First-principles data

1. intermetallic Co3Pd5 (001) (P4/mmm): r²SCAN ΔE_H* (r2SCAN) -0.28 eV, ΔE_S* (r2SCAN) -1.608 eV, E_ads(H) − E_ads(S) (r2SCAN) 1.33 eV
2. CsCl-type RhGa (110): r²SCAN ΔE_H* (r2SCAN) -0.34 eV, ΔE_S* (r2SCAN) -1.165 eV, E_ads(H) − E_ads(S) (r2SCAN) 0.82 eV
3. florenskyite (TiFeP), (100) surface plane, slab: large: r²SCAN ΔE_H* (r2SCAN) -1.187 eV
4. alpha-Ta2C (01-11) (P-3m1): r²SCAN ΔE_H* (r2SCAN) -1.467 eV
5. Ta2NbN (tantalum niobium nitride) (P4/nmm), (001) surface plane, slab: large: r²SCAN ΔE_H* (r2SCAN) 0.29 eV, ΔE_N* (r2SCAN) 0.96 eV, E_ads(H) − E_ads(N) (r2SCAN) -0.67 eV
6. Cr3AlC2 (P63/mmc), (10-10) surface: r²SCAN ΔE_H* (r2SCAN) -0.55 eV
7. Cu5O2(PO4)2 (P-1), (001) surface: r²SCAN ΔE_H* (r2SCAN) -0.36 eV
8. intermetallic Hf2Ni2Pd (I4/mmm), slab: large: r²SCAN ΔE_H* (r2SCAN) -0.90 eV